DFT results

1. (10-17)-oriented B<sub>2</sub>CS surface (#160): r²SCAN+rVV10 (remark: may be polar) specific surface energy 1.1 J/m^2
2. alpha-ZnC<sub>2</sub>O<sub>4</sub>·2H<sub>2</sub>O: r²SCAN+rVV10 self-trapped hole level depth 3.12 eV, self-trapping energy E<sub>ST</sub> of a hole 0.86 eV
3. EuCa<sub>3</sub>O<sub>4</sub> (#166): r²SCAN+rVV10 mass density 4.91 g/cc, decomposition energy (negative if stable) 23 meV per atom, cohesive energy 5.77 eV/atom, Fermi-level density of states 0.17 per eV per atom
4. Ga<sub>4</sub>K<sub>2</sub>O<sub>7</sub> (#162): DFT (r2SCAN) net magnetic moment μ 0.0 Bohr magnetons per atom
5. CoSbSe (#10): DFT (LDA) mass density 8.08 g/cc, decomposition energy (negative if stable) 99 meV per atom, Fermi-level density of states 0.56 per eV per atom; vs observed: CoSbSe (marcasite type, Pnnm): density 7.68 g/cm³ (298 K, X-ray density)
6. Al<sub>3</sub>Ca<sub>3</sub>N<sub>5</sub> (#2): a calculation of effective masses (r²SCAN on HSE06's structure, without spin-orbit coupling) splitting between the spin-up and spin-down conduction band minima 0.00 eV, splitting between the lowest and next conduction bands at the conduction band minimum 0.94 eV, smallest separation ΔE<sub>min</sub> to the next band for near-edge hole states 0.16 eV, minimum eigenvalue of the hole effective-mass tensor 1.28 m_e, largest principal effective mass of holes 7.31 m_e, magnitude of the exchange splitting of the valence band edge 0.00 eV
7. (11-21)-oriented Ni<sub>6</sub>LiSi<sub>4</sub> surface (#187), NSP calculation: DFT (r2SCAN) specific surface energy 1.7 J/m^2
8. Bi<sub>2</sub>Sr (#11): r²SCAN+rVV10 mass density 8.28 g/cc, decomposition energy (negative if stable) -13 meV per atom, cohesive energy 3.05 eV/atom, Fermi-level density of states 0.24 per eV per atom
9. (111)-oriented SnCdCu<sub>2</sub>Te<sub>2</sub>Se<sub>2</sub> surface (#5): r²SCAN+rVV10 (remark: may be polar) specific surface energy 0.5 J/m^2
10. PbZrO3 (Amm2): r²SCAN (on a learned potential's structures, which DFT didn't relax again where its forces were small, with any size correction from that potential's own relaxations) copper interstitial migration energy along the most favorable pathway 1.169 eV
11. (31-1)-oriented Ag<sub>6</sub>MgLi<sub>3</sub> surface (#11): DFT (r2SCAN) specific surface energy 0.8 J/m^2
12. K2Zn2Se3 (C2/c): r²SCAN+rVV10 theoretical E<sub>g</sub> 2.1 eV
13. ordered Mg<sub>0.75</sub>Cd<sub>0.25</sub>Te (#215), B in an interstitial position (B<sub>i</sub>): the study of a defect (r²SCAN+rVV10, against HSE06's band edges) ΔH<sub>f</sub> of the defect at E<sub>F</sub> = E<sub>VBM</sub> + E<sub>g</sub>/2 in its most favorable growth limit 4.59 eV, formation energy of the interstitial with the Fermi level at midgap, referenced to the pure element 4.59 eV
14. SnLaH (#63): DFT (r2SCAN) average volume per atom 21 A^3/atom
15. TbBr (R-3m), (0001) surface: DFT (r2SCAN) E<sub>ads</sub> of OOH (r2SCAN) 4.043 eV
16. GaMgGd (#189): DFT (r2SCAN) incompressibility 62 GPa